Calculated properties

Within G₀W₀@r2SCAN, before the exciton, Ga3AlN4 [Pmn21] is found to have a computed QP gap E_g (G₀W₀, no e–h interaction) of 4.19 eV.